According to r2SCAN, an N vacancy near the Si₃N₄/polar-Al₀.₂₅Ga₀.₇₅N interfaces (5.8 Å into the Al₀.₂₅Ga₀.₇₅N from interface 2 (N-face (0001̄) Al₀.₂₅Ga₀.₇₅N against Si₃N₄), site bonded to 2 Al + 2 Ga) (remark: one site in one model; shallow levels aren't counted) has a stable charge state at the VBM of Al₀.₂₅Ga₀.₇₅N of 3 e and a stable defect charge state at EF = EC of Al₀.₂₅Ga₀.₇₅N of 1 e.

At the TASK level, interstitial H near the interface of Al2O3 on Al0.25Ga0.75N(0001) (5.0 Å into the amorphous Al2O3 from interface 1, the Ga face, (0001), of Al0.25Ga0.75N against Al2O3, bonded to 1 O at charge +1, bonded to 2 Al at charge -1) (remark: one site in one model; shallow levels aren't counted; its depth differs with its charge) shows a stable charge state at the VBM of Al₀.₂₅Ga₀.₇₅N of 1 e and a stable defect charge state at EF = EC of Al₀.₂₅Ga₀.₇₅N of -1 e.